We ran transition-state theory on optB88-vdW//r2SCAN+rVV10 on the reaction SiH3Cl → SiH3* + Cl* on clean Si(100)-p(2×2) with buckled dimers (1.18 nm² cell, gas at 10 Pa) (remark: r2SCAN+rVV10 missed its lab check on sticking probabilities; a lower path may exist; with estimated vibrations) and found that its Arrhenius activation energy of the reaction from the adsorbed state (250 °C) is 0.23 eV, its log10 of the rate constant of the reaction from the adsorbed state in s⁻¹ (250 °C) is 9.6, its log10 of the reverse rate constant in s⁻¹ (250 °C) is -6.7 and its log10 of the reaction probability per collision (250 °C) is -1.5.
We ran LAK on r2SCAN geometries on an In atom (neighbours O at 2.05, 2.07, 2.10 and 2.20 Å; nearest metal Ga at 2.98 Å; 2.12 Å from the defect) at an O vacancy (charge +1; the missing O was bonded to 2 In, 1 Ga and 1 Zn; nearest metals Ga at 1.6 Å, Zn at 2.0 Å, In at 2.1 Å, In at 2.5 Å and Zn at 3.3 Å) in a-InGaZnO₄ model prepared by cooling at 3 K/ps (remark: not checked against measurements; a learned potential made the glass; the isotropic part lacks core polarization; this form is never the stable one in HSE06) and found that its isotropic ¹¹⁵In hyperfine coupling is 313 MHz, its principal ¹¹⁵In hyperfine value (smallest in size) is 276 MHz, its principal ¹¹⁵In hyperfine value (middle in size) is 279 MHz and its principal ¹¹⁵In hyperfine value (largest in size) is 384 MHz.
When the reaction [C4H9S]* + MoCl5 → Cl* + [C4H9S]MoCl4 at a full inhibitor layer of butanethiol (bound by BuSH + OH* → C4H9S* + H2O; 3.3 per nm²), less one molecule per cell, on non-crystalline HfO₂ with 6.7 surface OH groups per square nanometer (1.19 nm² cell, gas at 10 Pa) is calculated with transition-state theory on r2SCAN+rVV10 (remark: not checked against measurements; from a constrained structure, not a true saddle; one patch of a glass that a learned potential made; the products lie above the transition state; with estimated vibrations), the log10 of the prefactor of the reaction from the adsorbed state in s⁻¹ (400 °C) is 13.2.
We ran HSE06 (partly with r2SCAN force constants) + T-matrix and Boltzmann transport on P-site Si in c-boron monophosphide (charge -1, no free-carrier scattering, 1e20 defects/cm³, 300 K, relaxation-time approximation) (remark: the same calculation in r2SCAN missed its lab check on dopants that give free carriers; the change in the bonds probably reaches beyond the atoms calculated) and found that its phonon frequency (below which 50% of the heat is carried) is 5.5 THz and its phonon mean free path (below which 50% of the heat is carried) is 640 nm.
We ran r²SCAN on the Σ3 (110) twist grain boundary in rock-salt MgO (remark: not checked against measurements; the cut leaves faces that lie above the crystal's plain ones) and found that its work of separation is 2.68 J/m².
When CHOH* → CH* + OH* on Ni(111) is calculated with optB88-vdW//rev-vdW-DF2 (remark: the same calculation in rev-vdW-DF2 missed its lab check), the activation barrier from the adsorbed reactant is 0.61 eV.
We ran B2GP-PLYP-D3(BJ)//ωB97X-D3(BJ) on gaseous SiH3(nBu) (name: butylsilane) (remark: not checked against measurements) and found that its vertical ionization energy is 10.42 eV and its adiabatic ionization energy is 9.44 eV.
We ran ωB97M-V//ωB97X-D3(BJ) on the dissociative attachment process e + FeI(CO) → I⁻ + Fe(CO) in the gas phase (remark: not checked against measurements; a ground state's spin is unsure) and found that its thermochemical threshold energy at 0 K is 0.81 eV.
We ran ωB97M(2)//PBE0-D3(BJ) on the gas-phase reaction ZnH2 + H2O → ZnH(OH) + H2 (remark: not checked against measurements; the barrier from the reactants' complex may be much higher) and found that its activation enthalpy at 298 K (one step, from separated reactants) is 70.0 kJ/mol.
When an O atom (of a hydroxyl; neighbours Zn at 2.09 Å (which has 5 O), In at 2.13 Å (6 O); H at 0.978 Å; 0.98 Å from the defect) at interstitial H (charge -1; as a hydroxyl; nearest metals In at 2.5 Å, In at 2.6 Å, Zn at 2.6 Å, Zn at 2.7 Å and In at 2.9 Å) in a-InGaZnO (In:Ga:Zn = 5:1:6) is calculated with HSE06 on r2SCAN geometries (remark: such values missed their lab check; a learned potential made the glass; it may ionize in a larger cell; metals trap two of the electrons, and in HSE06 such forms are almost never as stable as charge +1; includes a lasting rearrangement of the glass), the quadrupole coupling C_Q of ¹⁷O is 6.22 MHz and the field-gradient asymmetry η is 0.55.
When B on Si's site next to C on Si's site in beta-Si3N4 in P63/m (charge 0, spin 1/2, about C1 symmetry, nucleus: C with 3 N at 1.34 to 1.44 Å, part of the defect, 2.57 Å from the atom with the most spin) is calculated with r2SCAN on HSE06 geometries, the net spin on the atom (in its Voronoi cell) is -0.001 electrons.
We ran harmonic transition-state theory on r2SCAN+rVV10//rev-vdW-DF2 on CH₃NCH* → CH₂NCH* + H* on the Si-terminated CoSi₂(111) surface (remark: the same calculation in rev-vdW-DF2 missed its lab check on barriers) and found that its log10 of the forward rate constant in s⁻¹ (200 °C) is -2.0, its log10 of the forward rate constant in s⁻¹ (300 °C) is 0.4, its log10 of the forward rate constant in s⁻¹ (400 °C) is 2.2 and its log10 of the backward rate constant in s⁻¹ (300 °C, per site at unit coverages) is 5.1.
When a C atom (bonded to 3 H and C; C-C 1.53 Å) of intact adsorbed GaEt3 on Mo(110), with half a layer of O in threefold hollows (2×1) (coverage 0.89 per nm²) is calculated with r2SCAN ΔSCF on r2SCAN+rVV10 geometries (remark: not checked against measurements; at best metastable, as a reacted form is lower), the core-level C 1s binding-energy shift (relative to C bonded to 3 H and C in gaseous GaEt3, after adding the adsorbate-free surface's work function) is -1.25 eV, the initial-state part of the C 1s shift (relative to C bonded to 3 H and C in gaseous GaEt3, after adding the adsorbate-free surface's work function) is 0.35 eV and the final-state (screening) part of the C 1s shift (relative to C bonded to 3 H and C in gaseous GaEt3, after adding the adsorbate-free surface's work function) is -1.60 eV.
When oxygen-deficient ferroelectric o-phase HfO₂ (Pca2_1), uncompensated, O-site vacancy fraction 1.56% (stress-free, Hf32O63 cell, uniform polarization reversal with oxygen crossing the cation planes, through Pbcm) is calculated with r2SCAN+rVV10, the mean travel of the anions relative to the cations is 0.690 Å and the effective charge of an anion over its travel is -2.05 e.
We ran a collision-limit estimate on CCSD(T)//PBE0-D3(BJ) on the gas-phase reaction TeH(OH) → TeH + OH (remark: not checked against measurements; spin-orbit coupling is treated only roughly) and found that its log10 of an upper bound on the high-pressure rate constant in s⁻¹ (200 °C) is -10.8, its log10 of an upper bound on the high-pressure rate constant in s⁻¹ (300 °C) is -6.0 and its log10 of an upper bound on the high-pressure rate constant in s⁻¹ (400 °C) is -2.7.
When atomic H adsorbed on diamond(100)-(2×1), with one H on each dimer atom (coverage 0.99 per nm²) is calculated with HSE06-D3//r2SCAN+rVV10 (remark: not checked against measurements), the adsorption energy (negative if bound) is -0.03 eV and the adsorption energy (against half a free H2 molecule) is 2.24 eV.
When the reaction [C5H9O2]* + Hf(NMe2)4 → NMe2* + [C5H9O2]Hf(NMe2)3* (Hf(NMe2)4 = tetrakis(dimethylamido)hafnium) at a full inhibitor layer of pivalic acid (bound by tBuCOOH → C5H9O2* + ½ H2; 3.8 per nm²) on bare ruthenium(0001) (1.57 nm² cell, gas at 10 Pa) is calculated with transition-state theory on r2SCAN+rVV10 (remark: not checked against measurements; with estimated vibrations), the log10 of the prefactor of the reaction from the adsorbed state in s⁻¹ (250 °C) is 8.6 and the log10 of the rate constant of the reaction from the adsorbed state in s⁻¹ (250 °C) is -10.8.
When an isolated slab with 12 metal-atom layers built from bulk ferroelectric Pca21 Hf₀.₅Zr₀.₅O₂ in the (001) orientation (polar axis c, Hf and Zr in alternate planes, bare, faces named by its polarization as cut) is calculated with LDA on r2SCAN+rVV10 geometries (remark: not checked against measurements; the film left that phase as it relaxed, and what it became depends on the search), the excess energy per surface area (mean of both faces, relative to the crystal) is 2.072 J/m², the energy relative to the bulk monoclinic (P21/c) phase is 328.8 meV per cation and the vacuum level at the polarization's positive face minus that at its negative face is -0.01 eV.
When the gas-phase oxygen transfer Ru(PhEt) + N2O → RuO(PhEt) + N2 (PhEt: ethylbenzene) is calculated with ωB97M-V//ωB97X-D3(BJ) (ωB97X-V for some structures), the Eckart tunneling factor at the highest transition state (100 °C, triplet path) is 1, the Eckart tunneling factor at the highest transition state (200 °C, triplet path) is 1, the Eckart tunneling factor at the highest transition state (300 °C, triplet path) is 1 and the Eckart tunneling factor at the highest transition state (400 °C, triplet path) is 1.
When HF-mediated Al–O bond scission in [Al(OH)₃–OSi(OH)₃]⁻ (Al silicate cluster model) in water (3 further explicit waters, etchant at 1 mol/L, a path on which the metal first binds the new group) is calculated with ωB97M-V/SMD//B3LYP-D4 (remark: this method missed its lab check; includes the metal's uptake of water; the metal may hold too few waters; forms with a further bridge, which can be much lower, were left out), the Gibbs energy of the reactant complex relative to the separated reactants (25 °C) is -4.3 kJ/mol, the Gibbs energy of the first transition state relative to the separated reactants (Al-F forms, 25 °C) is 27.6 kJ/mol, the Gibbs energy of the first intermediate relative to the separated reactants (with the bond whole and a new group other than water on the metal, 25 °C) is -40.4 kJ/mol, the Gibbs energy of the second transition state relative to the separated reactants (2 H transfers, 25 °C) is 27.2 kJ/mol, the Gibbs energy of the second intermediate relative to the separated reactants (with the bond whole and a new group other than water on the metal, 25 °C) is 2.9 kJ/mol and the Gibbs energy of the product complex relative to the separated reactants (25 °C) is -17.4 kJ/mol.
We ran r²SCAN on R3c-LiTaO₃, 180° wall on (112̄0) (the Y wall, at -3% biaxial strain across the polar axis) (remark: not checked against measurements) and found that its wall energy is 98 mJ/m², its barrier for the whole wall to move one step is 48.3 mJ/m² and its change in polarization across the wall is 137.3 μC/cm².
When a pair made of a vacancy on the O sublattice and a vacancy on the Si sublattice in α-quartz silicon(IV) oxide (net spin 1 μB at charge +1 and 0 μB at charge 0) is calculated with HSE06 (remark: one charge is never the lowest (negative U); such values missed their lab check), the effective phonon energy (charge +1, along the +1/0 configuration coordinate) is 33 meV, the relaxation energy (charge 0, from the geometry of charge +1) is 2.11 eV, the Huang Rhys factor (charge 0, from the geometry of charge +1) is 48, the effective phonon energy (charge 0, along the +1/0 configuration coordinate) is 39 meV and the emission width at 0 K (electron capture at charge +1) is 0.76 eV.
When the gas-phase reaction MoOCl4 + cyclo[OSiH2OSiH2] → MoO(OSiH2OSiH2Cl)Cl3 (second reactant: a molecular model of a siloxane ring of two Si; surface modeled: silica) is calculated with transition-state theory with Eckart tunneling on PW6B95-D3(BJ)//ωB97X-D3(BJ) (remark: not checked against measurements; overstated, as the saddle lies below the reactants), the log10 of the rate constant in cm³ molecule⁻¹ s⁻¹ (100 °C, high-pressure limit) is -11.0, the log10 of the rate constant in cm³ molecule⁻¹ s⁻¹ (200 °C, high-pressure limit) is -11.7, the log10 of the rate constant in cm³ molecule⁻¹ s⁻¹ (300 °C, high-pressure limit) is -12.2 and the log10 of the rate constant in cm³ molecule⁻¹ s⁻¹ (400 °C, high-pressure limit) is -12.5.
We ran ωB97X-D3(BJ) on gaseous GaMe(tBu) (name: (tert-butyl)(methyl)gallium) and found that its Hirshfeld charge on the Ga atom is 0.29 e, its Hirshfeld charge on the methyl ligand is -0.17 e, its Hirshfeld charge on the tert-butyl ligand is -0.13 e, its Hirshfeld spin population on the Ga atom is 0.70, its Hirshfeld spin population on the methyl ligand is 0.12 and its Hirshfeld spin population on the tert-butyl ligand is 0.18.